Formula	Space group	Method	Remark	Formation energy from the elements [eV per atom]
K2MnHgF6	I4/mmm, #139	PBE+U	-	-2.6
ThIrZn	P-62m, #189	LDA	doubtful: it includes the strain energy of another functional's geometry	-0.7
P2SiWO8	Pm	rev-vdW-DF2	-	-1.9
ordered Ge0.5Si0.5O2	P-421m, #113	LDA	-	-2.5